DFT results

Calculations on the gas-phase reaction IrCp(chd) + NH3 → Ir(NH2)(chd) + CpH (chd: 1,3-cyclohexadiene) with r²SCAN-D4//PBE0-D3(BJ) (remark: not checked against measurements) yield a 298 K reaction enthalpy of 173.6 kJ mol⁻¹.
With ωB97M(2)//PBE0-D3(BJ), we obtain for the gas-phase reaction Al(N(CH3)2)2F → Al(N(CH3)2)(CH3N)F + CH3 (remark: not checked against measurements) a ΔHr(T = 298 K) of 372.5 kJ mol⁻¹.
With ωB97M-V//PBE0-D3(BJ), we obtain for the gas-phase reaction Se(vinyl)2 → SeH(vinyl) + C2H2 (remark: not checked against measurements) a 298 K reaction enthalpy of 145.2 kJ mol⁻¹, a reaction Gibbs free energy at 298 K and 1 bar of 103 kJ mol⁻¹, a reaction Gibbs free energy at 500 K and 1 bar of 73 kJ mol⁻¹ and a reaction Gibbs free energy at 700 K and 1 bar of 43 kJ mol⁻¹.
Calculations on the gas-phase abstraction NbCl5 + H → NbCl4 + HCl with PW6B95-D3(BJ)//ωB97X-D3(BJ) (remark: the same calculation in ωB97M-V missed its lab check on transition metals' reaction enthalpies) yield a ΔHr(T = 298 K) of -146.8 kJ mol⁻¹.
Calculations on the gas-phase abstraction Cu(acac)2 + OH → Cu(CH3C(O)CHC(CH2)O)(acac) + H2O (acac: acetylacetonate) with ωB97M-V//ωB97X-D3(BJ) (remark: this method missed its lab check on transition metals' reaction enthalpies) yield a ΔHr(T = 298 K) of -93.7 kJ mol⁻¹, a ΔGr at 1 bar and 100 °C of -100.2 kJ mol⁻¹, a ΔGr at 1 bar and 200 °C of -102.2 kJ mol⁻¹, a ΔGr at 1 bar and 300 °C of -104.4 kJ mol⁻¹ and a ΔGr at 1 bar and 400 °C of -106.6 kJ mol⁻¹.
Calculations on the gas-phase reaction RuO4 + Si(OH)2(OSiH3)2 → RuO3(OSi(OH)(OSiH3)2)(OH) (second reactant: a molecular model of a geminal silanol; surface modeled: silica) with ωB97M-V//ωB97X-D3(BJ) (remark: not checked against measurements; a species has a lower, rearranged form) yield a ΔHr(T = 298 K) of 102.0 kJ mol⁻¹, a ΔGr at 1 bar and 100 °C of 165.6 kJ mol⁻¹, a ΔGr at 1 bar and 200 °C of 183.6 kJ mol⁻¹, a ΔGr at 1 bar and 300 °C of 201.5 kJ mol⁻¹ and a ΔGr at 1 bar and 400 °C of 219.5 kJ mol⁻¹.
Calculations on the gas-phase reaction La(tBu)3 → LaH(tBu)2 + Me2C=CH2 with PBE0-D3(BJ) (remark: not checked against measurements) yield a 298 K reaction enthalpy of 108.5 kJ mol⁻¹ and a ΔS(298 K, 1 bar) for the reaction of 190 J/(mol K).
With CCSD(T)//PBE0-D3(BJ), we obtain for the gas-phase reaction TeF2 + NH3 → TeF(NH2) + HF (remark: not checked against measurements) a 298 K reaction enthalpy of -17.0 kJ mol⁻¹.
With CCSD(T)//PBE0-D3(BJ), we obtain for the gas-phase reaction Si(NMe2)3(OtBu) → Si(NMe2)3(OH) + Me2C=CH2 (remark: not checked against measurements) a 298 K reaction enthalpy of 60.2 kJ mol⁻¹.
With PBE0-D3(BJ)//ωB97X-D3(BJ), we obtain for the gas-phase reaction Hf(CH3O)3Cp + SiF(OH)(OSiH3)2 → Hf(OSiF(OSiH3)2)(CH3O)2Cp + CH3OH (second reactant: a molecular model of a silanol beside a fluoride; surface modeled: silica) (remark: not checked against measurements) a ΔHr(T = 298 K) of -38.3 kJ mol⁻¹.
With CCSD(T)//ωB97X-D3(BJ), we obtain for the homogeneous gas-phase silylation step SiCl4 + SiH4 → SiH3SiCl3 + HCl (remark: not checked against measurements) a ΔHr(T = 298 K) of 86.0 kJ mol⁻¹.
With r²SCAN-D4//ωB97X-D3(BJ), we obtain for the gas-phase reaction NH3 + SiF(OSiH3)3 → HF + Si(NH2)(OSiH3)3 (second reactant: a molecular model of a fluoride; surface modeled: silica) (remark: not checked against measurements) a ΔHr(T = 298 K) of 86.1 kJ mol⁻¹.
Calculations on the gas-phase reaction Hf(MeCp)2(CH3)2 + SiH3OH → Hf(OSiH3)(MeCp)(CH3)2 + MeCpH (second reactant: a molecular model of a lone silanol, in its smallest model; surface modeled: silica; MeCpH: 1-methylcyclopentadiene) with ωB97M-V//ωB97X-D3(BJ) (remark: not checked against measurements) yield a ΔHr(T = 298 K) of -5.2 kJ mol⁻¹, a ΔGr at 1 bar and 100 °C of -26.4 kJ mol⁻¹, a ΔGr at 1 bar and 200 °C of -30.9 kJ mol⁻¹, a ΔGr at 1 bar and 300 °C of -35.1 kJ mol⁻¹ and a ΔGr at 1 bar and 400 °C of -39.2 kJ mol⁻¹.
With PBE0-D3(BJ)//ωB97X-D3(BJ), we obtain for the gas-phase abstraction Rh(acac)(cod) + H → Rh(CH3C(O)CHC(CH2)O)(cod) + H2 (acac: acetylacetonate, cod: 1,5-cyclooctadiene) (remark: the same calculation in ωB97M-V missed its lab check on transition metals' reaction enthalpies) a ΔHr(T = 298 K) of -36.0 kJ mol⁻¹.
With rev-vdW-DF2//PBE0-D3(BJ), we obtain for the gas-phase reaction CH2CHCHCCCH2 → CH2CHCCCCH + H2 (remark: not checked against measurements) a ΔHr(T = 298 K) of 150.0 kJ mol⁻¹.
With ωB97M-V//ωB97X-D3(BJ), we obtain for the gas-phase reaction Si(CH3)3(NHSi(CH3)3) + SiH(OSiH3)3 → SiH(CH3)3 + Si(CH3)3(NHSi(OSiH3)3) (second reactant: a molecular model of a hydride; surface modeled: silica) (remark: not checked against measurements) a ΔHr(T = 298 K) of -22.7 kJ mol⁻¹, a ΔGr at 1 bar and 100 °C of -19.6 kJ mol⁻¹, a ΔGr at 1 bar and 200 °C of -18.5 kJ mol⁻¹, a ΔGr at 1 bar and 300 °C of -17.3 kJ mol⁻¹ and a ΔGr at 1 bar and 400 °C of -16.0 kJ mol⁻¹.
With PBE0-D3(BJ), we obtain for the gas-phase reaction Zr(OiPr)4 + HF → ZrF(OiPr)3 + iPrOH (remark: not checked against measurements) a 298 K reaction enthalpy of -46.5 kJ mol⁻¹ and a ΔS(298 K, 1 bar) for the reaction of 28 J/(mol K).
With PBE0-D3(BJ), we obtain for the gas-phase reaction MoEt5 → MoHEt4 + C2H4 (remark: not checked against measurements) a 298 K reaction enthalpy of 99.4 kJ mol⁻¹ and a ΔS(298 K, 1 bar) for the reaction of 176 J/(mol K).
With ωB97M-V//PBE0-D3(BJ), we obtain for the gas-phase reaction Hdmap → CH3N(CH3)CH2CHCH2 + H2O (Hdmap: 1-dimethylamino-2-propanol) (remark: not checked against measurements) a ΔHr(T = 298 K) of 67.7 kJ mol⁻¹.
With r²SCAN-D4//ωB97X-D3(BJ), we obtain for the protonolysis reaction RuCl4(g) + CH3OH(g) → Ru(CH3O)Cl3(g) + HCl(g) (remark: the same calculation in ωB97M-V missed its lab check on transition metals' reaction enthalpies; a ground state's spin is unsure) a ΔHr(T = 298 K) of 16.4 kJ mol⁻¹.
Calculations on the gas-phase reaction of Pt(CH2CHCH2)2 with Si2H6 giving the oxidative-addition product Pt(CH2CHCH2)2(SiH3)2 with ωB97M-V//ωB97X-D3(BJ) (remark: this method missed its lab check on transition metals' reaction enthalpies) yield a ΔHr(T = 298 K) of -78.4 kJ mol⁻¹, a ΔGr at 1 bar and 100 °C of -16.9 kJ mol⁻¹, a ΔGr at 1 bar and 200 °C of -0.1 kJ mol⁻¹, a ΔGr at 1 bar and 300 °C of 16.7 kJ mol⁻¹ and a ΔGr at 1 bar and 400 °C of 33.4 kJ mol⁻¹.
Calculations on the gas-phase reaction HfCpCl3 + cyclo[OSiH2OSiH2OSiH2OSiH2] → Hf(OSiH2OSiH2OSiH2OSiH2(cyclo[CHCHCHCHCH]))Cl3 (second reactant: a molecular model of a siloxane ring of four Si; surface modeled: silica) with PW6B95-D3(BJ)//ωB97X-D3(BJ) (remark: not checked against measurements; the new group bends back onto the metal, which a surface may not allow) yield a ΔHr(T = 298 K) of 59.2 kJ mol⁻¹.
With ωB97M-V//ωB97X-D3(BJ), we obtain for the addition MoO2Br2(g) + N2H4(g) → MoO(NH2NH)(OH)Br2(g) (remark: not checked against measurements) a ΔHr(T = 298 K) of -46.7 kJ mol⁻¹, a ΔGr at 1 bar and 100 °C of 18.9 kJ mol⁻¹, a ΔGr at 1 bar and 200 °C of 36.3 kJ mol⁻¹, a ΔGr at 1 bar and 300 °C of 53.3 kJ mol⁻¹ and a ΔGr at 1 bar and 400 °C of 70.0 kJ mol⁻¹.
Calculations on the gas-phase abstraction Rh(cod)Cp + CH3 → Rh(cyclo[CH2CH2CHCHCH2CHCHCH])Cp + CH4 (cod: 1,5-cyclooctadiene) with PBE0-D3(BJ)//ωB97X-D3(BJ) (remark: the same calculation in ωB97M-V missed its lab check on transition metals' reaction enthalpies) yield a ΔHr(T = 298 K) of -68.7 kJ mol⁻¹.